* Ba2Ir3Al9 [C2/c]: DFT (r2SCAN) plasma energy ħω_p 2.73 eV, rms Fermi velocity ⟨v_F²⟩^(1/2) 3.97 ×10⁵ m/s, electrical resistivity times electron MFP 28.4 ×10⁻¹⁶ Ω m², ωp,min 1.39 eV, maximum plasma frequency 3.21 eV, product of resistivity and electron mean free path along the most favourable axis 20.9 ×10⁻¹⁶ Ω m²
* Ni4Rh4Cu [I4/mmm]: DFT (r2SCAN) ρ × λ (worst axis) 10.3 ×10⁻¹⁶ Ω m², transport spin polarization Pt 46 %
* YGa6Al [P4/mmm]: DFT (r2SCAN) real part of the dielectric function at 633 nm -40, imaginary part of the dielectric constant at a wavelength of 633 nm 36
* Li2Si2O5 [Pbcn]: DFT (r2SCAN) average Bader volume per Li atom 3.1 Å³, average Bader volume per Si atom 2.8 Å³, average Bader volume per O atom 17.5 Å³